Calculated properties

Formula  Case  Functional  Remark  Result
bare Mo(110)  O atom (bonded to S, and to Mo of the surface; one of 2 alike) of intact adsorbed MeSO3H, coverage 0.89 per nm²  r2SCAN ΔSCF on r2SCAN+rVV10 geometries  not checked against measurements; at best metastable, as a reacted form is lower  core-level O 1s binding-energy shift (relative to O bonded to S in gaseous MeSO3H, after adding the adsorbate-free surface's work function) -0.61 eV; initial-state part of the O 1s shift (relative to O bonded to S in gaseous MeSO3H, after adding the adsorbate-free surface's work function) 2.27 eV; final-state (screening) part of the O 1s shift (relative to O bonded to S in gaseous MeSO3H, after adding the adsorbate-free surface's work function) -2.88 eV
Si(110), with one H on each top Si atom  reaction Si-H* + SiH3Cl → Si-SiH3* + HCl, 1.25 nm² cell, gas at 10 Pa  transition-state theory on r2SCAN+rVV10  this method missed its lab check on sticking probabilities; with estimated vibrations  log10 of the prefactor of the reaction from the adsorbed state in s⁻¹ (250 °C) 11.4; log10 of the rate constant of the reaction from the adsorbed state in s⁻¹ (250 °C) -9.9